{"formula": "low-density a-InGaZnO4 (ρ = 4.75 g/cm³)", "case": "O atom (bonded to 3 In and 1 Zn; 4.00 Å from the defect) at an O vacancy holding one H (charge +1; as H on metal; the missing O was bonded to 2 In and 1 Ga; nearest metals Ga at 1.7 Å, In at 2.0 Å, In at 2.4 Å, Ga at 3.3 Å and Zn at 3.8 Å)", "xc": "LAK on r2SCAN geometries", "remark": "such values missed their lab check; a learned potential made the glass", "electric quadrupole coupling constant C_Q of the O-17 nucleus [MHz]": 0.67}
{"formula": "loss of one H atom from adsorbed HCHO to the Mo(110) surface, leaving HCO* and H*", "xc": "harmonic transition-state theory on RPBE//rev-vdW-DF2", "log10 of the forward rate constant in s⁻¹ at 200 °C": 9.8, "log10 of the forward rate constant in s⁻¹ at 300 °C": 10.4, "log10 of the forward rate constant in s⁻¹ at 400 °C": 10.8, "log10 of the reverse rate constant in s⁻¹ at 300 °C, per site at unit coverages": 5.7, "log10 γ at 300 °C, γ = reaction probability per gas-surface collision": 0.0}